Relaxed structures from a DFT study of these cases:
- a regular As-As bond with added NH near the interface of Al2O3 on As-terminated In0.5Ga0.5As(001)
- a regular As-As bond near the interface of Al2O3 on As-terminated In0.5Ga0.5As(001)

They can include metastable forms and reference structures, such as a clean host or a free molecule. Learned potentials proposed many of the starting structures, and made any amorphous part.

A periodic cell (Al58As56Ga24H5In24NO81, charge +1, net moment 1 μB), relaxed in r2SCAN:
249
Lattice="11.849 0 0 0 11.7451 0 -0.5169 -0.4714 31.2563" pbc="T T T"
As 0.903 0.711 0.217
As 4.132 4.7 0.224
As 7.96 2.062 0.271
As 8.102 7.728 0.257
As 10.63 4.812 0.408
H 5.244 5.716 0.438
As 0.654 6.479 0.52
As 3.444 9.327 0.641
As 9.584 9.685 0.648
In 11.784 2.731 1.562
In 5.771 8.705 1.557
Ga 2.622 11.445 1.6
In 5.704 2.911 1.691
Ga 8.51 -0.015 1.758
Ga 2.606 5.696 1.917
Ga 8.983 5.918 1.855
In 11.668 8.59 1.891
As 4.078 1.279 3.003
As 10.068 1.368 3.114
As 7.366 4.396 3.105
As 4.163 7.177 3.186
As 7.23 10.154 3.208
As 1.395 4.089 3.295
As 1.368 10.115 3.3
As 10.109 7.262 3.511
Ga 8.665 2.812 4.566
In 5.624 11.641 4.631
Ga 2.825 2.698 4.664
In 5.691 5.692 4.679
Ga 2.776 8.624 4.666
In 11.561 11.595 4.663
In 11.693 5.619 4.765
Ga 8.624 8.727 4.755
As 1.395 1.271 6.111
As 7.291 1.344 6.061
As 4.141 4.181 6.146
As 9.992 4.209 6.148
As 7.26 7.201 6.145
As 4.085 10.14 6.133
As 1.422 7.168 6.151
As 10.006 10.157 6.188
Ga 8.63 -0.112 7.571
In 11.645 2.75 7.568
In 5.734 2.751 7.625
Ga 2.765 5.681 7.567
Ga 8.642 5.729 7.584
In 11.628 8.634 7.594
In 5.673 8.669 7.601
Ga 2.723 11.576 7.614
As 10.028 1.303 9.031
As 1.374 4.255 9.026
As 4.105 7.14 9.039
As 7.266 10.163 9.034
As 4.097 1.309 9.085
As 7.294 4.269 9.078
As 10.001 7.185 9.067
As 1.368 10.104 9.078
Ga 2.738 2.826 10.506
Ga 8.691 2.784 10.469
In 11.594 5.675 10.502
Ga 2.742 8.593 10.483
Ga 8.603 8.683 10.489
In 11.606 11.585 10.519
In 5.696 -0.157 10.554
In 5.663 5.7 10.559
As 1.341 1.391 11.934
As 1.368 7.128 11.945
As 4.116 10.036 11.943
As 7.312 1.378 11.956
As 10.031 4.181 11.99
As 7.245 7.208 11.987
As 9.964 10.144 11.958
As 4.08 4.244 12.08
Ga 2.739 -0.149 13.234
Ga 8.598 5.657 13.34
In 11.549 8.573 13.31
Ga 8.667 -0.049 13.422
In -0.204 2.789 13.543
In 5.742 2.771 13.517
Ga 2.67 5.724 13.52
In 5.681 8.646 13.549
As 1.159 10.301 14.563
As 4.203 1.074 14.767
As 10.01 7.024 14.758
As 7.387 10.206 14.866
As 7.245 4.383 14.987
As 3.917 7.278 15.025
As 10.001 1.38 15.051
As 1.385 4.21 15.093
Ga 2.481 9.048 16.129
Ga 2.902 2.535 16.234
Ga 8.886 8.677 16.151
Ga 8.572 2.891 16.445
In 11.502 11.435 16.399
In 5.514 5.748 16.507
In 11.493 5.691 16.465
In 5.622 11.258 16.559
H 4.868 8.763 17.108
As 0.622 7.948 17.411
As 6.941 7.8 17.473
As 1.783 0.714 17.641
N 5.69 9.175 17.556
As 4.576 3.55 17.674
H 8.441 0.316 17.772
As 7.276 1.292 17.811
As 10.553 9.436 17.836
As 3.346 10.625 17.837
As 9.963 4.472 18.258
H 1.077 7.784 18.847
Al 3.049 3.968 19.391
O 9.699 -0.224 19.745
O 1.441 4.673 19.75
O 6.909 5.918 19.837
Al -0.146 3.786 19.876
Al 6.991 7.867 19.922
Al 1.584 1.071 20.047
O 0.031 1.998 19.954
Al 8.665 5.717 19.993
Al 7.491 1.754 20.237
O 6.987 9.651 20.161
O 4.651 0.336 20.347
O 2.814 2.427 20.403
O 8.82 7.493 20.431
Al 10.442 1.09 20.517
O 9.159 2.357 20.545
O 3.855 5.168 20.533
Al 8.427 10.671 20.495
O 6.099 2.785 20.732
Al 4.502 1.948 20.79
Al 5.771 10.865 20.773
Al 5.498 5.777 20.874
O 7.258 0.173 21.038
Al 2.17 5.845 21.032
O 5.481 7.556 21.054
O 1.193 -0.109 21.25
O 2.682 7.523 21.403
O 11.179 3.886 21.609
O 8.763 4.978 21.625
O 0.423 6.408 21.592
Al 9.903 8.243 21.685
O -0.251 8.909 21.831
O 9.185 9.872 21.878
Al 9.358 3.346 22.044
Al 4.18 8.336 22.025
O 4.808 10.045 22.066
O 10.556 0.781 22.292
O 6.248 5.156 22.406
Al 1.133 7.872 22.377
Al 0.702 10.423 22.358
O 4.362 2.699 22.485
Al 6.173 3.353 22.473
O 2.02 4.801 22.517
Al 0.208 5.025 22.644
O 7.807 2.589 22.663
Al 7.944 5.92 22.942
Al 2.755 3.304 22.955
O 9.339 7.166 23.01
O 1.995 9.419 23.016
Al 9.771 10.858 23.224
Al 11.442 1.885 23.37
O 1.279 2.464 23.378
Al 4.822 10.993 23.626
O 5.912 0.779 23.724
O 10.124 3.035 23.702
O 4.143 7.728 23.725
O 11.452 10.734 23.808
O 8.512 0.039 24.015
Al 7.505 1.489 24.013
O 1.268 7.328 24.082
O 3.568 0.529 24.163
O 7.123 7.107 24.211
O 6.099 3.175 24.313
O -0.372 5.195 24.335
O 8.319 4.873 24.409
O 6.179 10.057 24.41
Al 4.674 1.94 24.491
O 9.101 9.456 24.535
Al 8.847 7.734 24.634
Al 2.619 8.586 24.571
O 3.278 3.324 24.703
Al 5.437 7.204 24.798
Al 9.977 4.332 24.934
O 3.806 9.975 24.872
O -0.023 1.388 25.038
Al 7.77 10.471 24.996
Al 6.698 4.615 25.142
Al 1.518 2.366 25.292
O 5.156 5.505 25.304
Al 0.836 6.135 25.327
Al -0.118 -0.308 25.407
Al 3.05 -0.303 25.71
O 7.917 1.668 25.812
Al 3.65 4.649 25.881
O 1.382 10.73 25.931
O 2.483 5.895 25.952
O 9.601 6.96 25.963
Al 5.37 9.86 26.027
O 2.487 1.292 26.33
O 4.978 1.955 26.298
O 0.983 3.66 26.299
O 5.37 8.102 26.332
O 2.268 8.431 26.327
O 10.327 0.023 26.488
O 9.876 3.464 26.468
Al 9.555 1.667 26.609
O 7.162 10.261 26.627
Al 6.59 2.308 26.808
O 6.834 4.072 26.782
O 0.315 6.727 26.913
O 4.449 11.108 26.909
Al 10.596 7.553 27.267
O 11.168 9.25 27.27
Al 1.162 9.546 27.347
O 3.549 3.854 27.493
Al 2.161 6.975 27.498
Al 3.528 2.033 27.585
Al 1.121 3.651 28.03
Al 10.656 10.822 28.007
Al 5.232 7.614 28.064
Al 9.716 3.698 28.33
O 3.861 6.515 28.251
Al 7.734 10.003 28.291
O 9.41 1.919 28.381
Al 6.779 4.84 28.374
O 6.615 6.576 28.43
O 8.456 8.445 28.365
O 0.502 11.128 28.367
O 6.934 2.006 28.468
O 1.887 2.13 28.66
O 11.372 4.095 28.724
O 1.7 5.302 28.72
O 1.794 8.44 28.667
Al 4.782 11.208 28.681
O 8.488 4.907 28.774
O 4.724 9.148 28.803
O 9.087 11.102 28.753
O 4.49 1.329 28.934
O 10.368 6.747 28.853
Al 3.645 4.892 29.016
O 6.579 11.149 29.042
Al 8.466 6.847 29.113
Al 8.036 0.79 29.244
O 3.002 11.034 29.208
O 5.456 4.092 29.254
Al 1.574 0.449 29.372
Al -0.068 5.728 29.38
Al 3.076 9.268 29.6
Al 5.702 2.349 29.741
H 9.503 9.419 30.48

A periodic cell (Al58As56Ga24H5In24NO81, charge +2), relaxed in r2SCAN:
249
Lattice="11.849 0 0 0 11.7451 0 -0.5169 -0.4714 31.2563" pbc="T T T"
As 0.94 0.692 0.241
As 7.948 2.049 0.241
As 4.128 4.695 0.199
As 8.155 7.727 0.246
As 10.628 4.802 0.393
H 5.224 5.726 0.421
As 0.644 6.468 0.458
As 9.622 9.695 0.636
As 3.552 9.431 0.696
In 5.904 8.753 1.513
In 11.797 2.729 1.569
In 5.721 2.927 1.643
Ga 8.528 -0.005 1.74
Ga 2.635 11.509 1.715
Ga 2.579 5.675 1.864
Ga 9.014 5.915 1.871
In 11.704 8.582 1.864
As 4.124 1.319 3.039
As 10.067 1.389 3.115
As 7.368 4.411 3.09
As 4.119 7.239 3.082
As 7.276 10.176 3.241
As 1.4 4.099 3.302
As 1.361 10.12 3.326
As 10.143 7.278 3.512
Ga 8.671 2.836 4.588
In 5.714 5.755 4.639
Ga 2.842 2.725 4.687
Ga 2.786 8.629 4.688
In 5.648 11.649 4.661
In 11.562 11.626 4.682
In 11.709 5.632 4.785
Ga 8.668 8.739 4.781
As 1.422 1.282 6.128
As 7.315 1.357 6.083
As 4.172 4.237 6.128
As 10.012 4.218 6.168
As 1.446 7.168 6.178
As 7.282 7.211 6.153
As 4.109 10.136 6.15
As 10.037 10.173 6.22
Ga 8.659 -0.099 7.611
In 5.763 2.788 7.637
In 11.671 2.756 7.603
Ga 2.796 5.69 7.61
Ga 8.661 5.725 7.626
In 11.661 8.644 7.63
In 5.706 8.675 7.641
Ga 2.748 11.573 7.644
As 4.138 1.315 9.089
As 10.064 1.304 9.072
As 1.411 4.249 9.06
As 7.319 4.267 9.126
As 4.144 7.141 9.077
As 10.028 7.193 9.096
As 1.401 10.104 9.122
As 7.307 10.167 9.067
Ga 2.777 2.802 10.542
Ga 8.72 2.767 10.533
In 11.627 5.676 10.538
Ga 2.78 8.586 10.539
Ga 8.649 8.694 10.547
In 5.738 -0.15 10.592
In 5.691 5.702 10.624
In 11.638 11.579 10.583
As 7.364 1.338 12.03
As 1.405 1.357 11.987
As 10.075 4.173 12.025
As 1.397 7.122 11.994
As 7.277 7.231 12.027
As 4.178 10.024 11.988
As 10 10.149 12.044
As 4.119 4.202 12.118
Ga 2.784 11.541 13.304
Ga 8.638 5.673 13.361
In 11.615 8.59 13.393
Ga 8.701 -0.081 13.569
In 5.784 2.736 13.576
In -0.164 2.752 13.574
Ga 2.702 5.678 13.551
In 5.738 8.652 13.645
As 1.284 10.241 14.696
As 10.044 7.033 14.785
As 4.218 1.055 14.861
As 7.314 4.366 14.98
As 3.994 7.191 15.037
As 10.112 1.352 15.146
As 1.41 4.167 15.132
As 7.402 10.168 15.063
Ga 2.625 8.908 16.214
Ga 2.909 2.494 16.321
Ga 8.905 8.564 16.319
Ga 8.743 3.007 16.461
In 11.524 5.676 16.467
In -0.218 11.395 16.54
In 5.804 -0.148 16.63
In 5.584 5.679 16.555
As 0.671 7.884 17.444
As 6.966 7.665 17.478
As 1.973 0.611 17.809
As 7.407 1.533 17.831
As 4.551 3.527 17.751
H 8.532 0.514 17.86
As 10.63 9.386 17.943
H 5.417 9.58 18.165
As 9.999 4.494 18.256
As 3.127 10.204 18.296
N 5.031 10.497 18.44
H 1.116 7.648 18.872
Al 3.01 4.007 19.444
O 1.402 4.709 19.738
O 9.625 -0.249 19.756
O 6.881 5.891 19.846
O 0.041 1.967 19.948
Al -0.145 3.755 19.877
Al 6.962 7.854 19.915
Al 8.639 5.726 19.968
O 6.965 9.605 20.134
Al 1.638 1.088 20.176
Al 7.463 1.825 20.275
O 8.795 7.485 20.419
Al 5.529 10.862 20.356
O 4.353 0.421 20.46
Al 10.429 1.054 20.493
O 9.17 2.353 20.518
Al 8.299 10.693 20.503
O 2.74 2.563 20.604
O 3.821 5.199 20.553
O 6.055 2.857 20.725
O 7.053 0.194 20.808
Al 4.466 2.029 20.846
Al 5.474 5.775 20.887
Al 2.123 5.882 21.039
O 5.444 7.542 21.031
O 1.152 -0.077 21.339
O 2.627 7.552 21.395
O 11.168 3.88 21.598
O 8.753 4.973 21.602
O 0.375 6.422 21.593
Al 9.847 8.277 21.669
O -0.307 8.927 21.845
O 9.111 9.899 21.875
O 4.736 10.053 21.913
Al 9.357 3.343 22.015
Al 4.15 8.355 21.978
O 10.516 0.766 22.276
O 6.244 5.176 22.423
Al 1.078 7.88 22.39
Al 0.656 10.421 22.391
O 4.388 2.746 22.536
Al 6.175 3.381 22.479
O 1.987 4.825 22.515
O 7.785 2.555 22.585
Al 0.181 5.031 22.636
Al 2.714 3.293 22.855
Al 7.945 5.926 22.922
O 9.309 7.182 22.996
O 1.932 9.412 23.039
Al 9.742 10.874 23.204
Al 11.419 1.869 23.343
O 1.243 2.471 23.335
Al 4.804 11.001 23.478
O 5.894 0.785 23.69
O 10.092 3.014 23.677
O 4.117 7.732 23.688
O 11.408 10.744 23.823
O 8.472 0.048 23.982
Al 7.477 1.507 23.993
O 3.544 0.534 24.094
O 1.234 7.31 24.093
O 7.109 7.084 24.228
O 6.145 3.166 24.315
O -0.398 5.181 24.328
O 6.133 10.042 24.321
Al 4.648 1.946 24.431
O 8.321 4.869 24.382
O 9.066 9.463 24.525
Al 8.825 7.742 24.626
Al 2.597 8.578 24.551
O 3.23 3.324 24.658
Al 5.407 7.203 24.761
O 3.775 9.983 24.81
Al 9.962 4.311 24.906
Al 7.713 10.468 24.923
O -0.037 1.407 25.019
Al 6.695 4.649 25.115
Al 1.514 2.393 25.239
O 5.13 5.5 25.27
Al 0.821 6.097 25.33
Al -0.127 -0.286 25.399
Al 3.03 -0.294 25.641
O 7.915 1.671 25.792
Al 3.627 4.637 25.832
O 2.481 5.903 25.945
Al 5.317 9.869 25.939
O 1.365 10.743 25.932
O 9.595 6.973 25.951
O 2.468 1.3 26.279
O 4.96 1.954 26.252
O 0.976 3.682 26.269
O 5.334 8.111 26.295
O 2.257 8.441 26.32
O 9.866 3.463 26.45
O 10.33 0.036 26.488
Al 9.544 1.667 26.589
O 7.108 10.274 26.561
Al 6.574 2.326 26.752
O 6.822 4.092 26.757
O 0.314 6.7 26.939
O 4.4 11.091 26.876
Al 10.597 7.561 27.239
O 11.17 9.25 27.264
Al 1.161 9.556 27.339
Al 3.52 2.025 27.524
O 3.542 3.846 27.456
Al 2.175 6.985 27.468
Al 1.109 3.636 28.001
Al 5.227 7.618 28.023
Al 10.645 10.821 27.99
O 3.857 6.52 28.24
Al 7.701 10.02 28.219
Al 9.701 3.704 28.297
O 8.412 8.464 28.342
O 9.391 1.926 28.366
O 6.912 2.018 28.422
Al 6.766 4.838 28.353
O 6.605 6.576 28.412
O 0.488 11.121 28.387
O 1.868 2.114 28.631
Al 4.763 11.199 28.636
O 11.359 4.106 28.693
O 1.711 5.273 28.708
O 1.793 8.433 28.67
O 9.063 11.103 28.716
O 8.476 4.91 28.76
O 10.344 6.766 28.828
O 4.721 9.136 28.803
O 4.463 1.321 28.892
Al 3.631 4.884 28.97
O 6.56 11.165 28.994
Al 8.448 6.855 29.056
Al 8.014 0.796 29.187
O 5.438 4.091 29.234
O 3.001 11.013 29.231
Al -0.058 5.754 29.282
Al 1.58 0.442 29.357
Al 3.083 9.244 29.589
Al 5.677 2.34 29.683
H 9.502 9.441 30.459

A periodic cell (Al58As56Ga24H5In24NO81, charge +2), relaxed in r2SCAN:
249
Lattice="11.849 0 0 0 11.7451 0 -0.5169 -0.4714 31.2563" pbc="T T T"
As 7.973 2.057 0.229
As 4.147 4.679 0.188
As 8.159 7.748 0.242
As 0.943 0.686 0.252
As 10.642 4.779 0.325
As 0.651 6.459 0.306
H 5.239 5.713 0.422
As 9.651 9.694 0.632
As 3.568 9.432 0.725
In 5.91 8.746 1.531
In 11.796 2.735 1.557
In 5.73 2.915 1.633
Ga 8.55 -0.012 1.727
Ga 2.634 11.502 1.726
Ga 2.548 5.685 1.79
Ga 9.045 5.885 1.826
In 11.751 8.52 1.8
As 4.135 1.308 3.029
As 10.08 1.378 3.105
As 7.387 4.397 3.065
As 4.113 7.209 3.058
As 7.3 10.168 3.232
As 1.412 4.105 3.267
As 1.353 10.083 3.304
As 10.162 7.26 3.465
Ga 8.678 2.818 4.566
In 5.716 5.733 4.605
In 5.659 11.632 4.642
Ga 2.847 2.721 4.655
Ga 2.791 8.607 4.659
In 11.568 11.598 4.658
In 11.712 5.616 4.752
Ga 8.69 8.71 4.75
As 1.435 1.26 6.095
As 7.328 1.333 6.066
As 4.183 4.213 6.107
As 10.024 4.197 6.144
As 7.298 7.183 6.12
As 4.121 10.111 6.121
As 1.453 7.142 6.152
As 10.05 10.142 6.198
In 11.683 2.73 7.565
In 5.769 2.759 7.609
Ga 2.801 5.66 7.576
Ga 8.672 5.7 7.594
In 11.671 8.612 7.605
In 5.725 8.652 7.599
Ga 2.761 11.547 7.608
Ga 8.67 11.614 7.58
As 10.074 1.276 9.036
As 1.419 4.216 9.035
As 4.153 7.121 9.029
As 7.332 10.123 9.045
As 4.151 1.28 9.067
As 7.335 4.233 9.096
As 10.045 7.155 9.076
As 1.417 10.072 9.09
Ga 8.741 2.739 10.499
Ga 2.777 2.758 10.507
In 11.639 5.638 10.518
Ga 2.789 8.544 10.5
Ga 8.669 8.649 10.527
In 5.763 11.56 10.548
In 11.647 11.551 10.528
In 5.702 5.685 10.559
As 4.196 9.988 11.938
As 1.391 1.32 11.96
As 7.396 1.29 11.998
As 10.088 4.136 12.011
As 1.42 7.078 11.974
As 7.295 7.169 12.001
As 10.051 10.096 12.016
As 4.114 4.202 12.051
Ga 2.769 11.476 13.232
Ga 8.649 5.62 13.359
In -0.181 8.556 13.391
Ga 8.782 -0.113 13.516
In 5.816 2.774 13.452
Ga 2.694 5.616 13.543
In -0.168 2.711 13.569
In 5.714 8.572 13.573
As 4.136 1.16 14.703
As 1.371 10.17 14.715
As 10.069 6.998 14.755
As 7.352 4.264 14.977
As 4.019 7.122 15.017
As 7.45 10.057 14.956
As 1.397 4.12 15.147
As 10.14 1.285 15.161
In 5.982 0.101 16.126
Ga 8.99 8.543 16.309
Ga 2.667 8.797 16.257
Ga 2.902 2.458 16.368
Ga 8.75 2.901 16.527
In 5.616 5.591 16.492
In 11.461 5.595 16.474
In -0.126 11.353 16.537
As 7.033 7.572 17.401
As 0.649 7.803 17.439
As 2.084 0.504 17.835
As 4.541 3.522 17.774
H 8.45 0.334 17.862
As 7.362 1.391 17.906
As 10.672 9.381 17.939
H 5.524 9.938 18.161
As 9.889 4.462 18.251
As 3.101 9.938 18.434
H 1.07 7.564 18.873
N 4.917 9.785 18.966
Al 2.974 4.025 19.455
Al 6.151 8.166 19.629
O 9.627 -0.286 19.771
O 1.342 4.699 19.758
O 0.015 1.953 19.944
Al -0.212 3.747 19.872
Al 8.578 5.953 19.953
O 6.802 6.313 19.977
Al 1.611 1.085 20.152
O 9.434 7.403 20.239
O 7.02 9.527 20.275
O 4.48 0.423 20.377
Al 7.448 1.766 20.447
Al 10.412 1.028 20.509
O 9.158 2.323 20.526
Al 5.55 10.8 20.542
O 2.73 2.539 20.553
O 3.76 5.214 20.571
Al 8.354 10.605 20.565
O 6.039 2.852 20.718
Al 4.453 2.022 20.809
O 7.111 0.115 20.951
Al 5.36 5.936 20.961
O 5.038 7.666 21.002
Al 2.028 5.864 21.066
O 1.228 -0.071 21.363
O 2.47 7.524 21.435
O 8.621 4.985 21.528
O 11.113 3.88 21.599
Al 9.988 8.213 21.634
O 0.28 6.395 21.716
O -0.222 8.957 21.895
O 9.212 9.834 21.9
Al 9.313 3.395 21.974
O 4.669 10.113 22.03
Al 3.852 8.492 22.084
O 10.54 0.736 22.287
O 6.158 5.227 22.422
Al 0.743 10.418 22.409
O 7.736 2.543 22.533
O 4.351 2.728 22.519
Al 6.122 3.421 22.457
O 1.944 4.806 22.538
Al 1.022 7.836 22.485
Al 0.136 4.975 22.7
Al 2.693 3.288 22.885
Al 7.897 5.952 22.885
O 9.261 7.182 22.964
O 2.063 9.379 23.023
Al 9.791 10.826 23.224
Al 11.383 1.87 23.357
O 1.211 2.476 23.357
Al 4.803 11.027 23.567
O 5.897 0.795 23.729
O 10.046 3.026 23.662
O 4.032 7.732 23.751
O -0.375 10.734 23.843
O 8.499 0.033 23.966
Al 7.497 1.492 23.965
O 3.544 0.544 24.149
O 7.075 7.087 24.241
O 1.121 7.412 24.229
O 6.111 3.207 24.287
O 8.282 4.881 24.348
Al 4.652 1.967 24.446
O 11.426 5.173 24.398
O 6.138 10.053 24.362
O 9.088 9.459 24.548
Al 8.822 7.736 24.598
Al 2.579 8.59 24.645
O 3.215 3.328 24.671
Al 5.37 7.225 24.772
Al 9.907 4.318 24.91
O 3.777 9.989 24.886
Al 7.734 10.471 24.928
O -0.064 1.414 25.04
Al 6.65 4.687 25.093
Al 1.5 2.385 25.266
O 5.076 5.524 25.285
Al -0.11 -0.288 25.422
Al 0.708 6.162 25.449
Al 3.041 -0.285 25.701
O 7.931 1.688 25.762
Al 3.567 4.662 25.841
O 9.642 6.994 25.917
O 2.397 5.915 25.985
Al 5.342 9.882 25.986
O 1.378 10.729 25.963
O 2.464 1.302 26.32
O 4.975 1.96 26.256
O 0.985 3.654 26.313
O 5.341 8.124 26.319
O 2.249 8.431 26.403
O 10.343 0.042 26.507
O 9.843 3.479 26.455
Al 9.56 1.682 26.581
O 7.144 10.277 26.576
Al 6.594 2.342 26.733
O 6.818 4.115 26.73
O 4.432 11.11 26.919
O 0.242 6.688 27.152
Al 10.371 7.699 27.339
O 11.174 9.289 27.318
Al 1.162 9.556 27.404
Al 3.55 2.032 27.539
O 3.569 3.849 27.451
Al 2.2 6.979 27.541
Al 1.131 3.621 28.039
Al 5.232 7.63 28.04
Al 10.687 10.877 28.027
O 8.55 8.433 28.207
Al 7.767 10.005 28.21
Al 9.712 3.708 28.322
Al 6.771 4.858 28.325
O 3.887 6.516 28.253
O 9.423 1.919 28.367
O 6.941 2.007 28.397
O 6.631 6.609 28.416
O 0.535 11.144 28.412
O 1.911 2.123 28.679
O 11.373 4.148 28.654
O 1.769 5.264 28.694
O 1.81 8.438 28.739
O 9.098 11.095 28.746
Al 4.8 11.206 28.673
O 8.464 4.902 28.761
O 4.739 9.138 28.831
O 4.502 1.328 28.906
O 10.266 6.776 28.875
Al 3.658 4.87 28.974
Al -0.033 5.863 29.015
O 6.606 11.13 29.005
Al 8.432 6.848 29.095
Al 8.037 0.792 29.189
O 5.467 4.098 29.221
O 3.041 11.024 29.276
Al 1.624 0.455 29.403
Al 3.109 9.257 29.634
Al 5.723 2.353 29.677
H 9.517 9.446 30.451
